At the ωB97M-V/SMD//B3LYP-D4 level, the aqueous cleavage of the Zr-O bond of Zr(OH)F2-OZr(OH)3 (a cluster model of ZrO2) by HF2⁻ (3 further explicit waters, etchant at 1 mol/L, a path on which the metal first binds the new group) (remark: this method missed its lab check; the metal has fewer neighbors than in many solids, so may react far more easily than its film; the metal may hold too few waters; ωB97M-V's barriers on metals are below measured ones; forms with a further bridge, which can be much lower, were left out) shows an electronic part (gas phase) of the Gibbs activation barrier at 25 °C of 48.6 kJ/mol, an implicit solvation contribution to the free energy barrier at 25 °C of -0.2 kJ/mol, a ΔZPE‡ at 25 °C of -4.0 kJ/mol, a thermal correction to ΔH‡ at 25 °C (ZPE not included) of -1.2 kJ/mol and an entropic barrier −TΔS‡ at 25 °C of 2.5 kJ/mol.
According to r2SCAN+rVV10, dicobalt hexacarbonyl tert-butylacetylene adsorbed on Si0.5Ge0.5(100)-(2×1), with one Cl on each dimer atom (undissociated, 0.41 molecules/nm²) (remark: one random arrangement of the alloy) has a distortion energy of the surface on adsorption of 0.01 eV, a deformation energy of the adsorbate of 0.02 eV, an interaction energy (E_int) of the distorted fragments, adsorbate and surface of -0.66 eV and a nonlocal dispersion component of E_ads of -0.49 eV.
At the r2SCAN + T-matrix and Boltzmann transport level, Ru on In's site in bixbyite In2O3 (Ia-3) (S6-symmetric In site, charge +2, 3 unpaired electrons, no free-carrier scattering, 1e20 defects/cm³) (remark: this method missed its lab check on dopants that give free carriers; the defect's scattering is probably a little low; leaves out scattering by the defect's spin or reorientation; the change in the bonds probably reaches beyond the atoms calculated) shows a lattice thermal conductivity at 300 K with defect scattering from force-constant changes only of 12.4 W/(m K).
At the optB86b-vdW on r2SCAN geometries level, a Cu_Si center in orthorhombic Ni2Si (No. 62) (remark: not checked against measurements) shows a solution energy of Cu relative to bulk Cu and bulk Si of 1.30 eV.
At the optB88-vdW//rev-vdW-DF2 level, CO2(ads) → CO(ads) + O(ads) on tetragonal WSi2(112) (Si termination, O precoverage 12.9 nm⁻²) (periodic surface cell of 1.24 square nanometres) (remark: the same calculation in rev-vdW-DF2 missed its lab check on clean surfaces' barriers; the surface itself rearranges; the layer rearranges into a higher form than its reference, and a lower one may exist; may include a further rebuilding of the surface) shows an Ea from the adsorbed reactant of 1.24 eV, an Ea of the reverse step, with the products adsorbed apart as the reference of 1.82 eV, a transition-state level on the energy profile, with the gas-phase reactant as zero of 0.32 eV and a coverage-induced shift of the transition-state energy from its clean-surface value, both relative to the gas phase of 0.69 eV.
At the RPBE//rev-vdW-DF2 level, the reaction Ti(N(CH3)2)3Cp(g) + 2 SiH3CH3(g) → TiSi2(s) + CpH(g) + HN(CH3)2(g) + 2 CH3NCH2(g) + 2 H2(g) + 2 CH4(g) (remark: this method missed its lab check, putting depositions too far uphill) shows a reaction energy without zero-point or thermal corrections of 1.29 eV, a thermodynamic driving force as ΔG of reaction at 200 °C, each gas at 1 bar of -2.07 eV, a thermodynamic driving force as ΔG of reaction at 300 °C, each gas at 1 bar of -2.73 eV and a thermodynamic driving force as ΔG of reaction at 400 °C, each gas at 1 bar of -3.38 eV.
According to r2SCAN on r2SCAN+rVV10 geometries, an N atom (in a molecule with no bond to the surface; bonded to 2 C and Si) of intact adsorbed SiH3(NiPr2) on uncovered (111) face of iridium (coverage = 0.98/nm2) (remark: at best metastable, as a reacted form is lower) has a ground-state Bader charge of N of -1.53 e, a final-state partial charge on N from Bader analysis, including the charge of the core hole of -1.35 e and an adsorbate's uptake of Bader electrons in response to core ionisation (overstates the charge transfer) of 0.30.
According to RPBE on r2SCAN geometries, vacancy-assisted potassium migration in trigonal Ta2C (No. 164) (substitutional on the Ta site, paired with V_Ta) (remark: not checked against measurements) has a solute–vacancy binding energy (positive = attractive) of 2.94 eV.
At the r2SCAN+rVV10 level, a C atom (bonded to 3 H and N; one of 4 alike) of intact adsorbed SiMe2(NMe2)2 on clean (100)-oriented MgO surface (coverage = 0.71/nm2) shows a minimum bond distance r_min(C–H) of 1.09 angstrom, a d_max(C–H) of 1.10 angstrom, a C–N bond length of 1.48 angstrom and a height relative to the topmost heavy atom of the surface before adsorption of 2.9 angstrom.
According to transition-state theory with Eckart tunneling on r2SCAN-D4//ωB97X-D3(BJ), the gas-phase formation of Ga(CH3S)F2 and HF from GaF3 and CH3SH by protonolysis (remark: the same calculation in ωB97M-V missed its lab check on rates; overstated, as the saddle lies below the reactants) has a log₁₀ of the rate coefficient in cm³ molecule⁻¹ s⁻¹ at 100 °C in the high-pressure limit of -9.4, a log₁₀ of the rate coefficient in cm³ molecule⁻¹ s⁻¹ at 200 °C in the high-pressure limit of -9.4, a log₁₀ of the rate coefficient in cm³ molecule⁻¹ s⁻¹ at 300 °C in the high-pressure limit of -9.4 and a log₁₀ of the rate coefficient in cm³ molecule⁻¹ s⁻¹ at 400 °C in the high-pressure limit of -9.6.
At the PBE0-D3(BJ)/SMD//B3LYP-D4 level, the aqueous cleavage of the B-O bond of [B(OH)3-OSiH3]⁻ (a cluster model of borosilicate glass) by HF (3 further explicit waters, etchant at 1 mol/L, dissociative path) (remark: this method missed its lab check) shows a relative Gibbs energy of the pre-reactive complex (25 °C, separated reactants as zero) of -0.8 kJ/mol, a Gibbs energy of the first transition state relative to the separated reactants, B-O breaks, 25 °C of 18.9 kJ/mol, a ΔG(intermediate) vs. separated reactants (bond broken, site left vacant, 25 °C) of -29.8 kJ/mol, a ΔG_TS2 relative to the free reactants (B-F bond forming, T = 25 °C) of 10.7 kJ/mol and a ΔG of the product complex vs. separated reactants (25 °C) of -11.5 kJ/mol.
At the RPBE level, Si at the Σ7 (321)[-111] symmetric tilt grain boundary in fcc Cu (one solute atom per 0.96 nm²) (remark: only its sign in r2SCAN was checked against measurements) shows a free-surface minus interface segregation energy per solute atom (Rice-Wang, negative = embrittling), with the most stable site on either fracture surface of 0.12 eV.
According to r2SCAN on r2SCAN+rVV10 geometries, a C atom (in C9H24HfN3; bonded to 3 H and N; one of 3 alike) of the adsorbed product of the step O-H* + Hf(NEtMe)4 → O-Hf(NEtMe)3* + HNEtMe on chlorinated α-Al2O3(0001), with 5.1 terminal Cl and 5.1 bridging OH per nm² (coverage 0.73 per nm²) (remark: the product may have lower forms) has a ground-state Bader charge of C of 0.29 e, a final-state partial charge on C from Bader analysis, including the charge of the core hole of -0.83 e, an adsorbate's uptake of Bader electrons in response to core ionisation (overstates the charge transfer) of 0.17 and a peak-to-peak variation of the initial-state carbon 1s shift among like atoms of 0.27 eV.
According to r2SCAN+rVV10, the reaction CH3* + H* → CH4(g) (recombinative desorption) at two top atoms that face each other across a trough (Ga-CH3 and As-H) on otherwise bare GaAs(110) (1.35 nm² simulation cell) (remark: this method missed its lab check on barriers) has an E_act of 1.11 eV and an Ea,rev (from adsorbed products) of 1.86 eV.
According to HSE06 on r2SCAN+rVV10 geometries, Hf0.5Zr0.5O2:Lu (Pca2₁, 6.25% cation-site substitution, 1.56% of O sites vacant for charge balance) (-2% biaxial strain relative to the polar phase's (111) plane, lowest-energy orientation for this phase, one Hf15Zr15Lu2O63 SQS cell) (remark: not checked against measurements) has a theoretical VBM–CBM gap (counting any defect levels) of 4.9 eV.
At the HSE06 on r2SCAN geometries level, an O atom (bonded to 2 In and 2 Zn; 3.52 Å from the defect) at interstitial H (charge +1; as a hydroxyl; nearest metals Zn at 2.4 Å, In at 2.6 Å, Zn at 2.8 Å, In at 2.9 Å and In at 2.9 Å) in amorphous In-Zn-O with In:Zn = 2:1 (remark: such values missed their lab check; a learned potential made the glass) shows a ¹⁷O quadrupole coupling C_Q (eQV_zz/h) of 1.47 MHz.
According to DD-PBE0 on HSE06 geometries, the Co_i–In_Si pair in c-Si (charge 0, spin 1, about C3v symmetry, nucleus: Co with 9 Si at 2.46 to 2.80 Å and 1 In at 2.57 Å, part of the defect and with the most spin) (remark: transition-metal guests' couplings missed their lab check; the orbital term is left out, and may be large) has a one-third of the trace of the ⁵⁹Co hyperfine tensor of -115 MHz and an anisotropic ⁵⁹Co hyperfine parameter b (A∥ = a + 2b) of 12.6 MHz.
At the harmonic transition-state theory on rev-vdW-DF2 level, the reaction Mo(acac)3* → Mo(acac)2* + acac* on Mo(110) precovered with 4.6 CH3 per nm² (1.75 nm² cell, acac: acetylacetonate) (remark: this method missed its lab check on clean surfaces' barriers; any barrier to entering the layer is left out; may be too fast, as any rise to the separated fragments isn't counted) shows a log10 of the reactive sticking probability at 300 °C, assuming no blocking by the layer of 0.0.
According to ωB97M-V/SMD//B3LYP-D4, the aqueous cleavage of the Si-O bond of Si(OSiH3)(OH)2-OH (a cluster model of SiO2) by two HF (3 further explicit waters, etchant at 1 mol/L, its parts already together, associative path) (remark: this method missed its lab check) has a ΔE_elec of the reactant complex vs. separated reactants of -41.1 kJ/mol, an Eel(TS1) − Eel(separated reactants) for Si–F bond formation with H transfer of -17.3 kJ/mol, a ΔEel (separated reactants → INT1 adduct) of -35.0 kJ/mol, an electronic energy of TS2 (3 H transfers) relative to the separated reactants of -25.4 kJ/mol, an electronic energy change on forming the second intermediate (an adduct) from the isolated reactants of -55.5 kJ/mol and a ΔE_elec of the adduct intermediate Int3 vs. separated reactants of -54.0 kJ/mol.
At the r2SCAN+rVV10 level, the band of the Si-O stretch of OH bonded to Si (mixed with the bend of OH bonded to Si; motion of the slab's own bonds; 2 modes per cell) at the reacting site after the step O-Mo(NMe2)3* → O-MoH(NMe2)2* + MeN=CH2 (earlier: Mo(NMe2)4 binds at O-H and loses NMe2 as HNMe2) on OH-terminated α-cristobalite SiO2(101) with 4.9 single Si-OH groups per nm² (slab model with a cell area of 1.6 nm²) (remark: such values missed their lab check in r2SCAN+rVV10; the product may have lower forms) shows an intensity-weighted average harmonic wavenumber of 916 cm⁻¹ and a ν̃_harm with H replaced by ²H of 867 cm⁻¹.
According to rev-vdW-DF2, the reaction Ru(EtCp)(dmpd)* → Ru(cyclo[C(CH2CH3)CCHCHCH])(dmpd)* + H* on Ru(10-15) precovered with 5.9 O per nm² (1.69 nm² cell, dmpd: 2,4-dimethylpentadienyl) (remark: the layer rearranges into a higher form than its reference, and a lower one may exist; the search may have missed a lower arrangement of the layer) has a TS C···H distance (bond cleavage) of 1.54 angstrom, an abs(ν_imag) at the TS, rigid slab of 849 cm⁻¹, a net Bader charge of the adsorbate at the transition state of 0.00 e and a ZPVE correction to the forward barrier height of -0.21 eV.
According to r2SCAN+rVV10, Sr5Ti4O13:Pb (Ruddlesden-Popper structure, 4 Pb in place of Sr per 2 f.u.) (lowest-energy arrangement found, stress-free, in P-1, axes from the undistorted RP structure with a ≤ b) (remark: this method missed its lab check) has a soft-mode frequency along the a axis of 53 cm⁻¹, a soft-mode wavenumber along b of 143 cm⁻¹, a wavenumber of the soft transverse optical phonon polarised along c of 38 cm⁻¹, a fractional soft-mode contribution to ε_ion along a of 0.13, a soft-mode dielectric strength normalised to the sum over all polar phonons (E ∥ b) of 0.18 and a soft-mode dielectric strength normalised to the sum over all polar phonons (E ∥ c) of 0.15.
At the HSE06-D3(BJ)//r2SCAN+rVV10 level, a neutral Al atom on In's site in clean InAs(111)B-(2×2) surface (1.92 nm² simulation cell) (remark: r2SCAN+rVV10 missed its lab check) shows a segregation energy from the sixth atomic layer to the second atomic layer, negative if favourable of -0.12 eV and an energy change on moving the atom from the sixth to the fourth layer of 0.09 eV.
At the ωB97M-V/C-PCM//B3LYP-D4 level, the wet-etch step in which aqueous OH⁻ and N(CH3)4⁺ together break the Ge-Si bond of the SiGe model GeH(SiH3)2-SiH3 (reactants plus 3 explicit H2O, preformed etchant complex conc. 1 M, direct non-adduct route) (remark: this method missed its lab check; the change with temperature is unreliable; ωB97M-V's barriers for Ge and SiGe are far above those from measured etch rates) shows a log10 of the per-bond transition state theory rate in s⁻¹ at 80 °C with 1 M preformed etchant complex of -5.7.
According to DD-PBE0 on HSE06 geometries, the Mg_Ga–Hf_Ga pair in β-Ga2O3 (charge +1, spin 1/2, on the Ga site with 6 O at a mean 2.00 Å and the Ga site with 6 O at a mean 2.00 Å, about C1 symmetry, nucleus: Mg with 6 O at 1.98 to 2.12 Å, part of the defect, 2.12 Å from the atom with the most spin) (remark: the isotropic part lacks core polarization) has an isotropic hyperfine constant a(²⁵Mg) of 2.08 MHz and a ²⁵Mg axial hyperfine parameter b (A∥ = a + 2b) of -0.30 MHz.
According to r2SCAN+rVV10, dicobalt hexacarbonyl tert-butylacetylene adsorbed on bare In0.5Ga0.5As(110) (undissociated, 0.51 molecules/nm²) (remark: the alloy is an ordered stand-in) has a distortion energy of the surface on adsorption of 0.01 eV, a deformation energy of the adsorbate of 0.02 eV, an interaction energy (E_int) of the distorted fragments, adsorbate and surface of -0.88 eV and a nonlocal dispersion component of E_ads of -0.54 eV.
According to HSE06 hybrid DFT, the Si_C–Al_Si pair in 4H-SiC (on the quasi-cubic site of C and the quasi-cubic site of Si, net spin 0 μB at charge +1 and 1 μB at charge 0) (remark: such values missed their lab check) has a ΔE_rel at q = +1, initial geometry q = 0 of 0.46 eV, a Huang–Rhys factor in charge state +1, starting from the geometry of charge state 0 of 11, a ħω_eff, charge state q = +1, along the +1/0 configuration coordinate of 36 meV, a ΔE_rel at q = 0, initial geometry q = +1 of 0.50 eV, a Huang–Rhys factor in charge state 0, starting from the geometry of charge state +1 of 12 and a ħω_eff, charge state q = 0, along the +1/0 configuration coordinate of 37 meV.
According to HSE06 hybrid DFT, a Cl_i center in rocksalt PbSe (No. 225) has a shortest Cl–Pb bond length, q = -1 of 2.82 angstrom.
At the HSE06 hybrid DFT level, the W_Hf–Ba_Hf pair in m-HfO2 (charge -1, spin 1/2, about C1 symmetry, nucleus: W with 6 O at 1.76 to 2.11 Å, part of the defect and with the most spin) (remark: transition-metal guests' couplings missed their lab check; much of the isotropic part may be the PAW potential's error; the PAW potential made test molecules' isotropic parts too large; the orbital term is left out, and may be large; the isotropic part lacks core polarization; in a test radical the isotropic part was over 25% off the all-electron value) shows a ¹⁸³W hyperfine tensor principal value of smallest magnitude of -133 MHz, a ¹⁸³W A-tensor principal component with the second-largest absolute value of -153 MHz and a largest-magnitude principal value of the ¹⁸³W hyperfine tensor of -256 MHz.
At the rev-vdW-DF2 level, Co(acac)2 adsorbed on Co/Si-terminated CoSi(100) precovered with 6.4 Cl per nm² (1.56 nm² cell, acac: acetylacetonate) (remark: this method missed its lab check on clean surfaces; it binds differently on the clean surface) shows a change in adsorption energy relative to the clean surface (positive = weaker binding) of 1.57 eV.
At the r2SCAN meta-GGA level, an additional rhodium atom in the amorphous MgSiO3 matrix (q = 0, average of the lowest-energy sites of the cells) (remark: not checked against measurements; a learned potential made the glass; the glass settled further in some cells) shows a solution energy relative to bulk Rh of 3.13 eV and a dissolution energy with respect to a free Rh atom of -2.28 eV.
At the ωB97M-V/SMD//B3LYP-D4 level, the aqueous cleavage of the Si-O bond of Si(OH)2F-OSiH3 (a cluster model of SiO2) by water (1 further explicit water, in pure water, associative path) (remark: this method missed its lab check) shows a ΔE_elec of the reactant complex vs. separated reactants of -38.1 kJ/mol, an electronic energy of the first transition state (Si-O bond formation) relative to the separated reactants of -9.6 kJ/mol, a ΔEel (separated reactants → INT1 adduct) of -18.0 kJ/mol, an electronic energy of TS2 (2 H transfers) relative to the separated reactants of 22.8 kJ/mol, an electronic energy of the silicon–oxygen bond cleavage transition state (TS3) referenced to the infinitely separated reactants of -1.4 kJ/mol and an electronic energy of the post-reactive complex measured from the reactants at infinite separation of -22.3 kJ/mol.